Relaxed structures from a DFT study of these cases:
- a layer of atomic H on the Ru(10-10) surface; 10.1 H atoms/nm²
- subsurface interstitial H under the Ru(10-10) surface
- inward diffusion of H at the Ru(10-10) surface
- outward diffusion of H at the Ru(10-10) surface
- the transition state for diffusion of H into the Ru(10-10) surface

They can include metastable forms, forms that only their symmetry keeps from distorting, and reference structures, such as a clean host or a free molecule. Many lattices were held, and may come from another functional. Learned potentials proposed many of the starting structures, and made any amorphous part.

A slab (7 H and 60 Ru atoms), relaxed in rev-vdW-DF2 with the first 18 atoms held:
67
Lattice="8.127 0 0 0 8.5463 0 0 0 23.7" pbc="T T F"
Ru 1.355 1.068 5.5
Ru 4.064 1.068 5.5
Ru 6.772 1.068 5.5
Ru 1.355 5.341 5.5
Ru 4.064 5.341 5.5
Ru 6.772 5.341 5.5
Ru 0 3.205 6.282
Ru 2.709 3.205 6.282
Ru 5.418 3.205 6.282
Ru 0 7.478 6.282
Ru 2.709 7.478 6.282
Ru 5.418 7.478 6.282
Ru 0 1.068 7.846
Ru 2.709 1.068 7.846
Ru 5.418 1.068 7.846
Ru 0 5.341 7.846
Ru 2.709 5.341 7.846
Ru 5.418 5.341 7.846
Ru 1.355 3.205 8.594
Ru 4.063 3.205 8.595
Ru 6.773 3.205 8.595
Ru 1.355 7.48 8.597
Ru 4.064 7.48 8.596
Ru 6.772 7.48 8.596
Ru 1.354 1.07 10.179
Ru 4.064 1.067 10.179
Ru 6.772 1.066 10.179
Ru 1.355 5.339 10.179
Ru 4.064 5.341 10.179
Ru 6.773 5.341 10.178
Ru 0.001 3.199 10.959
Ru 2.708 3.199 10.959
Ru 5.418 3.201 10.959
Ru 2.712 7.477 10.96
Ru 5.418 7.476 10.962
Ru 8.125 7.477 10.96
Ru 2.711 1.067 12.549
Ru 8.124 1.066 12.548
Ru 0 5.34 12.544
Ru 2.71 5.34 12.544
Ru 5.418 1.055 12.558
Ru 5.418 5.345 12.554
Ru 1.353 3.198 13.301
Ru 4.068 3.201 13.288
Ru 6.769 3.201 13.286
Ru 1.355 7.473 13.283
Ru 4.055 7.478 13.307
Ru 6.781 7.478 13.307
Ru 1.355 1.057 14.846
Ru 1.355 5.332 14.847
Ru 4.072 5.329 14.848
Ru 6.763 5.329 14.848
Ru 4.066 1.058 14.858
Ru 6.769 1.059 14.859
Ru 0.005 3.228 15.584
Ru 2.705 3.228 15.585
Ru 5.416 3.221 15.588
Ru 2.724 7.474 15.622
Ru 5.418 7.469 15.605
Ru 8.111 7.473 15.622
H 1.353 0.003 16.412
H 1.355 6.415 16.419
H 4.046 2.444 16.549
H 6.791 2.41 16.528
H 1.355 2.892 16.743
H 4.073 7.409 16.817
H 6.763 7.419 16.817

A slab (7 H and 60 Ru atoms), relaxed in rev-vdW-DF2 with the first 18 atoms held:
67
Lattice="8.127 0 0 0 8.5463 0 0 0 23.7" pbc="T T F"
Ru 1.355 1.068 5.5
Ru 4.064 1.068 5.5
Ru 6.772 1.068 5.5
Ru 1.355 5.341 5.5
Ru 4.064 5.341 5.5
Ru 6.772 5.341 5.5
Ru 0 3.205 6.282
Ru 2.709 3.205 6.282
Ru 5.418 3.205 6.282
Ru 0 7.478 6.282
Ru 2.709 7.478 6.282
Ru 5.418 7.478 6.282
Ru 0 1.068 7.846
Ru 2.709 1.068 7.846
Ru 5.418 1.068 7.846
Ru 0 5.341 7.846
Ru 2.709 5.341 7.846
Ru 5.418 5.341 7.846
Ru 1.355 3.205 8.594
Ru 4.063 3.205 8.595
Ru 6.773 3.205 8.596
Ru 1.355 7.478 8.597
Ru 4.064 7.478 8.596
Ru 6.772 7.478 8.596
Ru 1.356 1.071 10.179
Ru 4.061 1.067 10.179
Ru 6.771 1.067 10.179
Ru 1.352 5.34 10.178
Ru 4.064 5.343 10.179
Ru 6.774 5.344 10.179
Ru 0.002 3.208 10.96
Ru 2.706 3.204 10.96
Ru 5.418 3.205 10.955
Ru 2.711 7.478 10.96
Ru 5.417 7.478 10.963
Ru 8.125 7.479 10.96
Ru 8.124 1.067 12.544
Ru 2.711 5.345 12.545
Ru 8.125 5.34 12.549
Ru 2.709 1.072 12.55
Ru 5.419 1.061 12.554
Ru 5.416 5.351 12.554
Ru 1.353 3.207 13.306
Ru 4.07 3.209 13.284
Ru 6.765 3.203 13.284
Ru 1.353 7.479 13.285
Ru 4.055 7.477 13.308
Ru 6.78 7.482 13.307
Ru 1.35 1.068 14.846
Ru 1.358 5.344 14.846
Ru 4.071 1.074 14.856
Ru 6.769 1.07 14.853
Ru 4.065 5.342 14.853
Ru 6.764 5.339 14.856
Ru 0.002 3.236 15.582
Ru 2.705 3.175 15.583
Ru 5.417 3.207 15.584
Ru 2.724 7.498 15.624
Ru 5.418 7.478 15.606
Ru 8.111 7.46 15.624
H 1.321 0.001 16.417
H 1.389 6.41 16.416
H 6.802 2.327 16.486
H 4.029 4.083 16.488
H 1.353 3.195 16.787
H 4.071 7.253 16.799
H 6.763 7.72 16.796

A slab (7 H and 60 Ru atoms), relaxed in rev-vdW-DF2 with the first 18 atoms held:
67
Lattice="8.127 0 0 0 8.5463 0 0 0 23.7" pbc="T T F"
Ru 1.355 1.068 5.5
Ru 4.064 1.068 5.5
Ru 6.772 1.068 5.5
Ru 1.355 5.341 5.5
Ru 4.064 5.341 5.5
Ru 6.772 5.341 5.5
Ru 0 3.205 6.282
Ru 2.709 3.205 6.282
Ru 5.418 3.205 6.282
Ru 0 7.478 6.282
Ru 2.709 7.478 6.282
Ru 5.418 7.478 6.282
Ru 0 1.068 7.846
Ru 2.709 1.068 7.846
Ru 5.418 1.068 7.846
Ru 0 5.341 7.846
Ru 2.709 5.341 7.846
Ru 5.418 5.341 7.846
Ru 1.354 3.206 8.596
Ru 4.063 3.207 8.596
Ru 6.773 3.207 8.596
Ru 1.354 7.481 8.595
Ru 4.064 7.48 8.596
Ru 6.772 7.48 8.596
Ru 1.354 1.069 10.178
Ru 4.064 1.068 10.18
Ru 6.772 1.068 10.18
Ru 1.354 5.34 10.178
Ru 4.064 5.342 10.18
Ru 6.771 5.342 10.18
Ru 2.71 3.202 10.958
Ru 5.418 3.2 10.957
Ru 8.126 3.203 10.958
Ru 2.71 7.476 10.958
Ru 5.418 7.475 10.962
Ru 8.125 7.476 10.959
Ru 0.001 1.067 12.548
Ru 2.707 1.066 12.548
Ru 5.418 1.068 12.549
Ru 2.711 5.339 12.552
Ru 5.418 5.35 12.553
Ru 8.125 5.339 12.552
Ru 1.354 3.207 13.299
Ru 4.064 3.202 13.295
Ru 6.771 3.202 13.296
Ru 1.354 7.478 13.283
Ru 4.052 7.48 13.297
Ru 6.784 7.48 13.298
Ru 1.354 1.038 14.855
Ru 4.06 1.046 14.853
Ru 6.775 1.046 14.853
Ru 1.354 5.339 14.86
Ru 4.049 5.34 14.854
Ru 6.786 5.34 14.854
Ru 0.011 3.216 15.572
Ru 2.698 3.217 15.572
Ru 5.418 3.206 15.577
Ru 2.716 7.491 15.606
Ru 5.417 7.51 15.606
Ru 8.119 7.49 15.606
H 5.418 4.871 16.226
H 4.053 2.418 16.524
H 6.782 2.418 16.525
H 1.354 2.514 16.59
H 1.354 6.705 16.564
H 4.067 7.385 16.806
H 6.768 7.385 16.806

A slab (7 H and 60 Ru atoms), relaxed in rev-vdW-DF2 with the first 18 atoms held:
67
Lattice="8.127 0 0 0 8.5463 0 0 0 23.7" pbc="T T F"
Ru 1.355 1.068 5.5
Ru 4.064 1.068 5.5
Ru 6.772 1.068 5.5
Ru 1.355 5.341 5.5
Ru 4.064 5.341 5.5
Ru 6.772 5.341 5.5
Ru 0 3.205 6.282
Ru 2.709 3.205 6.282
Ru 5.418 3.205 6.282
Ru 0 7.478 6.282
Ru 2.709 7.478 6.282
Ru 5.418 7.478 6.282
Ru 0 1.068 7.846
Ru 2.709 1.068 7.846
Ru 5.418 1.068 7.846
Ru 0 5.341 7.846
Ru 2.709 5.341 7.846
Ru 5.418 5.341 7.846
Ru 1.355 3.206 8.595
Ru 4.063 3.206 8.595
Ru 6.773 3.206 8.595
Ru 1.354 7.48 8.597
Ru 4.064 7.48 8.595
Ru 6.772 7.48 8.595
Ru 1.354 1.072 10.179
Ru 4.064 1.069 10.179
Ru 6.772 1.069 10.179
Ru 1.354 5.342 10.179
Ru 4.063 5.344 10.178
Ru 6.773 5.344 10.179
Ru 0.001 3.203 10.959
Ru 2.708 3.203 10.959
Ru 5.418 3.205 10.958
Ru 2.712 7.48 10.96
Ru 5.418 7.479 10.962
Ru 8.124 7.48 10.96
Ru 2.712 1.073 12.549
Ru 8.126 1.072 12.549
Ru 0 5.346 12.545
Ru 2.71 5.346 12.545
Ru 5.418 1.062 12.557
Ru 5.418 5.351 12.555
Ru 1.355 3.206 13.302
Ru 4.068 3.207 13.287
Ru 6.77 3.207 13.286
Ru 1.355 7.48 13.283
Ru 4.055 7.485 13.307
Ru 6.782 7.485 13.308
Ru 1.354 1.068 14.846
Ru 1.354 5.341 14.848
Ru 4.072 5.336 14.848
Ru 6.764 5.336 14.848
Ru 4.068 1.069 14.858
Ru 6.768 1.069 14.858
Ru 0.004 3.238 15.587
Ru 2.704 3.238 15.587
Ru 5.418 3.231 15.59
Ru 2.725 7.486 15.621
Ru 5.419 7.482 15.604
Ru 8.111 7.487 15.621
H 1.355 0.018 16.412
H 1.354 6.432 16.418
H 4.045 2.455 16.551
H 6.79 2.456 16.553
H 1.354 2.909 16.747
H 4.073 7.385 16.813
H 6.764 7.383 16.814

A slab (7 H and 60 Ru atoms), relaxed in rev-vdW-DF2 with the first 18 atoms held:
67
Lattice="8.127 0 0 0 8.5463 0 0 0 23.7" pbc="T T F"
Ru 1.355 1.068 5.5
Ru 4.064 1.068 5.5
Ru 6.772 1.068 5.5
Ru 1.355 5.341 5.5
Ru 4.064 5.341 5.5
Ru 6.772 5.341 5.5
Ru 0 3.205 6.282
Ru 2.709 3.205 6.282
Ru 5.418 3.205 6.282
Ru 0 7.478 6.282
Ru 2.709 7.478 6.282
Ru 5.418 7.478 6.282
Ru 0 1.068 7.846
Ru 2.709 1.068 7.846
Ru 5.418 1.068 7.846
Ru 0 5.341 7.846
Ru 2.709 5.341 7.846
Ru 5.418 5.341 7.846
Ru 1.354 3.206 8.595
Ru 4.064 3.206 8.595
Ru 6.772 3.206 8.595
Ru 1.355 7.479 8.596
Ru 4.063 7.479 8.596
Ru 6.772 7.48 8.597
Ru 1.355 1.068 10.179
Ru 4.063 1.067 10.179
Ru 6.774 1.07 10.179
Ru 1.355 5.342 10.179
Ru 4.064 5.343 10.179
Ru 6.772 5.34 10.179
Ru 0.001 3.202 10.96
Ru 2.707 3.204 10.961
Ru 5.42 3.203 10.957
Ru 0.003 7.478 10.959
Ru 2.709 7.477 10.962
Ru 5.416 7.478 10.96
Ru 0.002 1.073 12.549
Ru 5.416 1.066 12.545
Ru 0.001 5.341 12.546
Ru 5.418 5.344 12.544
Ru 2.71 1.062 12.558
Ru 2.71 5.348 12.556
Ru 1.359 3.203 13.297
Ru 4.067 3.2 13.279
Ru 6.766 3.201 13.296
Ru 1.347 7.478 13.304
Ru 4.074 7.48 13.309
Ru 6.773 7.477 13.284
Ru 6.778 1.066 14.847
Ru 1.361 5.335 14.848
Ru 4.052 5.327 14.85
Ru 6.778 5.33 14.849
Ru 1.359 1.06 14.854
Ru 4.057 1.067 14.86
Ru 0.007 3.228 15.598
Ru 2.697 3.223 15.597
Ru 5.423 3.235 15.589
Ru 0.017 7.484 15.623
Ru 2.709 7.481 15.606
Ru 5.406 7.475 15.616
H 6.75 0.008 16.412
H 6.768 6.425 16.419
H 4.079 2.391 16.521
H 6.773 2.863 16.738
H 1.347 2.935 16.772
H 1.364 7.28 16.807
H 4.059 7.422 16.814

A slab (7 H and 60 Ru atoms), relaxed in rev-vdW-DF2 with the first 18 atoms held:
67
Lattice="8.127 0 0 0 8.5463 0 0 0 23.7" pbc="T T F"
Ru 1.355 1.068 5.5
Ru 4.064 1.068 5.5
Ru 6.772 1.068 5.5
Ru 1.355 5.341 5.5
Ru 4.064 5.341 5.5
Ru 6.772 5.341 5.5
Ru 0 3.205 6.282
Ru 2.709 3.205 6.282
Ru 5.418 3.205 6.282
Ru 0 7.478 6.282
Ru 2.709 7.478 6.282
Ru 5.418 7.478 6.282
Ru 0 1.068 7.846
Ru 2.709 1.068 7.846
Ru 5.418 1.068 7.846
Ru 0 5.341 7.846
Ru 2.709 5.341 7.846
Ru 5.418 5.341 7.846
Ru 1.354 3.206 8.596
Ru 4.064 3.206 8.596
Ru 6.772 3.206 8.596
Ru 1.355 7.478 8.596
Ru 4.063 7.479 8.597
Ru 6.772 7.479 8.597
Ru 1.355 1.066 10.178
Ru 4.064 1.068 10.18
Ru 6.771 1.068 10.18
Ru 1.355 5.342 10.179
Ru 4.063 5.341 10.18
Ru 6.773 5.341 10.18
Ru 0 3.204 10.96
Ru 2.709 3.204 10.96
Ru 5.418 3.204 10.961
Ru 0.001 7.476 10.96
Ru 2.709 7.476 10.96
Ru 5.418 7.474 10.956
Ru 5.418 1.072 12.549
Ru 5.418 5.338 12.549
Ru 2.713 1.067 12.552
Ru 8.124 1.067 12.553
Ru 0 5.34 12.552
Ru 2.71 5.34 12.552
Ru 1.355 3.203 13.288
Ru 4.06 3.206 13.292
Ru 6.776 3.207 13.292
Ru 1.355 7.477 13.305
Ru 4.072 7.473 13.295
Ru 6.765 7.473 13.294
Ru 1.355 1.072 14.851
Ru 4.04 1.072 14.858
Ru 6.797 1.071 14.858
Ru 1.354 5.312 14.853
Ru 4.056 5.322 14.857
Ru 6.781 5.322 14.858
Ru 0.004 3.208 15.619
Ru 2.705 3.208 15.619
Ru 5.418 3.207 15.611
Ru 0.021 7.483 15.581
Ru 2.689 7.484 15.581
Ru 5.419 7.481 15.581
H 5.417 0.637 16.205
H 4.052 6.683 16.525
H 6.785 6.682 16.525
H 1.354 2.895 16.784
H 4.069 3.405 16.799
H 6.768 3.388 16.8
H 1.355 7.271 16.782

A slab (7 H and 60 Ru atoms), relaxed in rev-vdW-DF2 with the first 18 atoms held:
67
Lattice="8.127 0 0 0 8.5463 0 0 0 23.7" pbc="T T F"
Ru 1.355 1.068 5.5
Ru 4.064 1.068 5.5
Ru 6.772 1.068 5.5
Ru 1.355 5.341 5.5
Ru 4.064 5.341 5.5
Ru 6.772 5.341 5.5
Ru 0 3.205 6.282
Ru 2.709 3.205 6.282
Ru 5.418 3.205 6.282
Ru 0 7.478 6.282
Ru 2.709 7.478 6.282
Ru 5.418 7.478 6.282
Ru 0 1.068 7.846
Ru 2.709 1.068 7.846
Ru 5.418 1.068 7.846
Ru 0 5.341 7.846
Ru 2.709 5.341 7.846
Ru 5.418 5.341 7.846
Ru 1.354 3.206 8.595
Ru 4.064 3.206 8.595
Ru 6.772 3.205 8.595
Ru 1.355 7.48 8.596
Ru 4.063 7.48 8.596
Ru 6.773 7.48 8.597
Ru 1.355 1.068 10.179
Ru 4.063 1.068 10.179
Ru 6.773 1.07 10.179
Ru 1.355 5.343 10.179
Ru 4.064 5.343 10.179
Ru 6.773 5.34 10.179
Ru -0.001 3.201 10.959
Ru 2.709 3.203 10.959
Ru 5.42 3.201 10.959
Ru 0.002 7.478 10.959
Ru 2.709 7.478 10.962
Ru 5.417 7.478 10.96
Ru 0.003 1.07 12.548
Ru 5.416 1.069 12.548
Ru 0.001 5.343 12.545
Ru 5.418 5.343 12.545
Ru 2.709 1.06 12.557
Ru 2.71 5.349 12.554
Ru 1.358 3.204 13.287
Ru 4.061 3.204 13.287
Ru 6.773 3.202 13.301
Ru 1.346 7.481 13.306
Ru 4.073 7.481 13.307
Ru 6.773 7.476 13.283
Ru 6.773 1.061 14.846
Ru 1.364 5.333 14.848
Ru 4.055 5.333 14.848
Ru 6.773 5.336 14.849
Ru 1.359 1.063 14.858
Ru 4.061 1.063 14.858
Ru 2.71 3.226 15.587
Ru 5.422 3.235 15.585
Ru 8.124 3.235 15.585
Ru 0.016 7.48 15.622
Ru 2.71 7.479 15.605
Ru 5.404 7.48 15.621
H 6.774 0.01 16.412
H 6.773 6.425 16.42
H 1.337 2.442 16.544
H 4.082 2.443 16.545
H 6.773 2.871 16.734
H 1.365 7.378 16.814
H 4.055 7.377 16.813

A slab (7 H and 60 Ru atoms), relaxed in rev-vdW-DF2 with the first 18 atoms held:
67
Lattice="8.127 0 0 0 8.5463 0 0 0 23.7" pbc="T T F"
Ru 1.355 1.068 5.5
Ru 4.064 1.068 5.5
Ru 6.772 1.068 5.5
Ru 1.355 5.341 5.5
Ru 4.064 5.341 5.5
Ru 6.772 5.341 5.5
Ru 0 3.205 6.282
Ru 2.709 3.205 6.282
Ru 5.418 3.205 6.282
Ru 0 7.478 6.282
Ru 2.709 7.478 6.282
Ru 5.418 7.478 6.282
Ru 0 1.068 7.846
Ru 2.709 1.068 7.846
Ru 5.418 1.068 7.846
Ru 0 5.341 7.846
Ru 2.709 5.341 7.846
Ru 5.418 5.341 7.846
Ru 1.355 3.206 8.597
Ru 4.063 3.205 8.596
Ru 6.772 3.206 8.597
Ru 1.355 7.481 8.596
Ru 4.063 7.481 8.594
Ru 6.772 7.481 8.596
Ru 1.354 1.068 10.184
Ru 4.063 1.07 10.181
Ru 6.773 1.068 10.184
Ru 1.354 5.34 10.179
Ru 4.063 5.343 10.179
Ru 6.772 5.34 10.179
Ru 0 3.207 10.958
Ru 2.712 3.201 10.962
Ru 5.415 3.201 10.962
Ru 0 7.474 10.957
Ru 2.709 7.478 10.961
Ru 5.418 7.477 10.961
Ru 0 1.076 12.53
Ru 0 5.34 12.548
Ru 2.711 5.339 12.548
Ru 5.416 5.339 12.548
Ru 2.714 1.073 12.556
Ru 5.413 1.073 12.556
Ru 1.348 3.207 13.292
Ru 4.063 3.209 13.313
Ru 6.779 3.207 13.292
Ru 1.377 7.462 13.286
Ru 4.064 7.473 13.29
Ru 6.75 7.462 13.286
H 0.001 0.005 14.215
Ru 4.063 1.033 14.862
Ru 1.405 1.09 14.895
Ru 6.722 1.09 14.895
Ru 1.365 5.333 14.859
Ru 4.063 5.342 14.856
Ru 6.761 5.333 14.859
Ru 0 3.237 15.598
Ru 2.728 3.243 15.598
Ru 5.399 3.242 15.597
Ru 2.719 7.487 15.627
Ru 5.408 7.488 15.627
Ru 0 7.417 15.658
H 1.368 2.38 16.514
H 6.758 2.379 16.514
H 4.063 3.024 16.797
H 4.064 7.037 16.75
H 1.363 7.284 16.824
H 6.763 7.271 16.822

A slab (7 H and 60 Ru atoms), relaxed in rev-vdW-DF2 with the first 18 atoms held:
67
Lattice="8.127 0 0 0 8.5463 0 0 0 23.7" pbc="T T F"
Ru 1.355 1.068 5.5
Ru 4.064 1.068 5.5
Ru 6.772 1.068 5.5
Ru 1.355 5.341 5.5
Ru 4.064 5.341 5.5
Ru 6.772 5.341 5.5
Ru 0 3.205 6.282
Ru 2.709 3.205 6.282
Ru 5.418 3.205 6.282
Ru 0 7.478 6.282
Ru 2.709 7.478 6.282
Ru 5.418 7.478 6.282
Ru 0 1.068 7.846
Ru 2.709 1.068 7.846
Ru 5.418 1.068 7.846
Ru 0 5.341 7.846
Ru 2.709 5.341 7.846
Ru 5.418 5.341 7.846
Ru 1.355 3.207 8.596
Ru 4.064 3.207 8.597
Ru 6.773 3.208 8.596
Ru 1.354 7.48 8.597
Ru 4.064 7.48 8.597
Ru 6.772 7.48 8.594
Ru 1.355 1.07 10.18
Ru 4.064 1.07 10.18
Ru 6.773 1.068 10.179
Ru 1.356 5.342 10.183
Ru 4.063 5.343 10.183
Ru 6.773 5.342 10.181
Ru 2.709 3.201 10.96
Ru 5.42 3.203 10.961
Ru 8.126 3.203 10.961
Ru -0.001 7.476 10.962
Ru 2.709 7.479 10.956
Ru 5.419 7.476 10.961
Ru 2.71 1.073 12.547
Ru 5.421 1.076 12.549
Ru 8.125 1.076 12.55
Ru 2.71 5.328 12.532
Ru 5.424 5.342 12.553
Ru 8.122 5.342 12.553
Ru 1.355 3.2 13.293
Ru 4.064 3.2 13.293
Ru 6.773 3.203 13.303
Ru 1.335 7.494 13.283
Ru 4.085 7.494 13.283
Ru 6.773 7.479 13.299
H 2.709 6.426 14.231
Ru 1.344 1.057 14.861
Ru 4.075 1.057 14.861
Ru 6.773 1.056 14.857
Ru 1.31 5.292 14.884
Ru 4.109 5.292 14.884
Ru 6.773 5.336 14.861
Ru 2.71 3.218 15.611
Ru 5.427 3.209 15.612
Ru 8.119 3.209 15.613
Ru 2.71 7.544 15.646
Ru 5.429 7.501 15.618
Ru 8.117 7.501 15.618
H 1.359 2.611 16.666
H 4.06 2.608 16.664
H 6.773 2.863 16.774
H 1.357 7.158 16.773
H 4.062 7.155 16.773
H 6.773 7.174 16.783

A slab (7 H and 60 Ru atoms), relaxed in rev-vdW-DF2 with the first 18 atoms held:
67
Lattice="8.127 0 0 0 8.5463 0 0 0 23.7" pbc="T T F"
Ru 1.355 1.068 5.5
Ru 4.064 1.068 5.5
Ru 6.772 1.068 5.5
Ru 1.355 5.341 5.5
Ru 4.064 5.341 5.5
Ru 6.772 5.341 5.5
Ru 0 3.205 6.282
Ru 2.709 3.205 6.282
Ru 5.418 3.205 6.282
Ru 0 7.478 6.282
Ru 2.709 7.478 6.282
Ru 5.418 7.478 6.282
Ru 0 1.068 7.846
Ru 2.709 1.068 7.846
Ru 5.418 1.068 7.846
Ru 0 5.341 7.846
Ru 2.709 5.341 7.846
Ru 5.418 5.341 7.846
Ru 1.354 3.207 8.597
Ru 4.064 3.206 8.595
Ru 6.772 3.206 8.595
Ru 1.354 7.481 8.598
Ru 4.063 7.48 8.596
Ru 6.773 7.48 8.596
Ru 1.354 1.068 10.181
Ru 4.066 1.068 10.181
Ru 6.77 1.068 10.181
Ru 1.354 5.343 10.181
Ru 4.065 5.345 10.179
Ru 6.77 5.345 10.179
Ru 2.712 3.203 10.955
Ru 5.418 3.196 10.965
Ru 8.124 3.203 10.955
Ru 2.712 7.478 10.962
Ru 5.418 7.476 10.969
Ru 8.123 7.478 10.962
Ru 0.002 1.065 12.547
Ru 2.707 1.065 12.547
Ru 2.711 5.333 12.541
Ru 8.125 5.333 12.541
Ru 5.418 1.073 12.565
Ru 5.418 5.35 12.55
Ru 1.354 3.231 13.26
Ru 4.055 3.205 13.291
Ru 6.781 3.205 13.291
Ru 1.354 7.469 13.265
Ru 4.049 7.478 13.313
Ru 6.787 7.478 13.313
Ru 4.092 5.306 14.848
Ru 6.744 5.305 14.848
Ru 4.058 1.054 14.864
Ru 6.778 1.053 14.864
Ru 1.354 1.205 14.851
Ru 1.355 5.334 14.866
H 1.353 8.037 15.038
Ru 2.738 3.229 15.619
Ru 5.418 3.219 15.609
Ru 8.098 3.229 15.619
Ru 5.417 7.529 15.601
Ru 2.838 7.386 15.673
Ru 7.995 7.384 15.675
H 1.355 2.413 16.55
H 1.355 6.478 16.474
H 4.065 2.929 16.791
H 6.77 2.925 16.79
H 4.143 7.185 16.858
H 6.69 7.179 16.858

A slab (7 H and 60 Ru atoms), relaxed in rev-vdW-DF2 with the first 18 atoms held:
67
Lattice="8.127 0 0 0 8.5463 0 0 0 23.7" pbc="T T F"
Ru 1.355 1.068 5.5
Ru 4.064 1.068 5.5
Ru 6.772 1.068 5.5
Ru 1.355 5.341 5.5
Ru 4.064 5.341 5.5
Ru 6.772 5.341 5.5
Ru 0 3.205 6.282
Ru 2.709 3.205 6.282
Ru 5.418 3.205 6.282
Ru 0 7.478 6.282
Ru 2.709 7.478 6.282
Ru 5.418 7.478 6.282
Ru 0 1.068 7.846
Ru 2.709 1.068 7.846
Ru 5.418 1.068 7.846
Ru 0 5.341 7.846
Ru 2.709 5.341 7.846
Ru 5.418 5.341 7.846
Ru 1.354 3.207 8.599
Ru 4.065 3.207 8.596
Ru 6.771 3.207 8.596
Ru 1.354 7.479 8.599
Ru 4.064 7.478 8.597
Ru 6.772 7.478 8.597
Ru 1.354 1.069 10.18
Ru 4.067 1.068 10.179
Ru 6.768 1.068 10.179
Ru 1.354 5.343 10.191
Ru 4.057 5.342 10.177
Ru 6.778 5.342 10.177
Ru 2.712 3.194 10.955
Ru 5.418 3.201 10.968
Ru 8.124 3.194 10.955
Ru 2.713 7.481 10.958
Ru 5.418 7.472 10.967
Ru 8.123 7.481 10.958
Ru 2.784 5.313 12.504
Ru 8.052 5.313 12.504
Ru 2.715 1.083 12.55
Ru 5.418 1.067 12.552
Ru 8.121 1.083 12.55
Ru 5.418 5.346 12.596
Ru 1.354 3.219 13.31
Ru 4.069 3.196 13.308
Ru 6.767 3.196 13.308
Ru 4.055 7.483 13.311
Ru 6.781 7.482 13.311
Ru 1.354 7.552 13.301
H 1.354 5.788 13.435
Ru 1.354 1.071 14.864
Ru 4.074 1.065 14.861
Ru 6.762 1.064 14.861
Ru 4.059 5.32 14.872
Ru 6.776 5.32 14.872
Ru 1.354 5.281 15.048
Ru 5.417 3.211 15.633
Ru 2.723 7.516 15.611
Ru 5.417 7.493 15.607
Ru 8.112 7.516 15.611
Ru 2.714 3.18 15.653
Ru 8.121 3.18 15.652
H 1.354 6.683 16.55
H 6.767 7.047 16.731
H 4.068 7.056 16.735
H 1.354 3.006 16.835
H 4.071 2.989 16.828
H 6.764 2.991 16.828

A slab (7 H and 60 Ru atoms), relaxed in rev-vdW-DF2 with the first 18 atoms held:
67
Lattice="8.127 0 0 0 8.5463 0 0 0 23.7" pbc="T T F"
Ru 1.355 1.068 5.5
Ru 4.064 1.068 5.5
Ru 6.772 1.068 5.5
Ru 1.355 5.341 5.5
Ru 4.064 5.341 5.5
Ru 6.772 5.341 5.5
Ru 0 3.205 6.282
Ru 2.709 3.205 6.282
Ru 5.418 3.205 6.282
Ru 0 7.478 6.282
Ru 2.709 7.478 6.282
Ru 5.418 7.478 6.282
Ru 0 1.068 7.846
Ru 2.709 1.068 7.846
Ru 5.418 1.068 7.846
Ru 0 5.341 7.846
Ru 2.709 5.341 7.846
Ru 5.418 5.341 7.846
Ru 1.354 3.211 8.59
Ru 4.065 3.207 8.6
Ru 6.771 3.207 8.6
Ru 1.355 7.475 8.594
Ru 4.065 7.478 8.597
Ru 6.771 7.479 8.597
Ru 1.354 1.046 10.151
Ru 4.07 1.065 10.181
Ru 6.766 1.065 10.181
Ru 1.354 5.346 10.18
Ru 4.067 5.348 10.183
Ru 6.769 5.348 10.183
Ru 2.735 3.225 10.949
Ru 8.101 3.225 10.949
Ru 5.418 3.2 10.961
Ru 2.713 7.472 10.964
Ru 5.418 7.474 10.965
Ru 8.123 7.472 10.965
H 1.354 2.131 11.733
Ru 2.734 1.049 12.581
Ru 8.102 1.049 12.58
Ru 5.418 1.065 12.559
Ru 2.712 5.345 12.561
Ru 5.418 5.346 12.558
Ru 8.124 5.345 12.562
Ru 4.077 3.208 13.308
Ru 6.758 3.208 13.308
Ru 1.355 7.472 13.304
Ru 4.065 7.473 13.307
Ru 6.771 7.473 13.307
Ru 1.355 3.229 13.354
Ru 1.354 1.036 14.878
Ru 4.063 1.053 14.872
Ru 6.772 1.053 14.871
Ru 1.354 5.343 14.872
Ru 4.064 5.33 14.867
Ru 6.772 5.331 14.867
Ru 0.009 3.229 15.606
Ru 2.698 3.228 15.606
Ru 5.417 3.234 15.599
Ru 2.715 7.493 15.618
Ru 5.419 7.488 15.615
Ru 8.121 7.493 15.618
H 4.061 2.423 16.547
H 6.774 2.423 16.548
H 1.353 2.793 16.743
H 1.354 6.857 16.656
H 4.066 7.035 16.74
H 6.771 7.064 16.75
